DFT results

a-InGaZnO4, Zn atom (bonded to 4 O; 3.33 Å from the defect) at an O vacancy (charge 0; the missing O was bonded to 2 In, 1 Ga and 1 Zn; nearest metals Ga at 1.4 Å, In at 2.0 Å, Zn at 2.5 Å, In at 2.7 Å and Zn at 3.2 Å) by LAK on r2SCAN geometries (remark: such values missed their lab check; a learned potential made the glass) => quadrupole coupling C_Q of ⁶⁷Zn 20.0 MHz